Calculated properties

Au2Ag2SnBi(100) [I4mm], 8.3 Å film / DFT-HSE06 / calculated energy band gap: 0.0 eV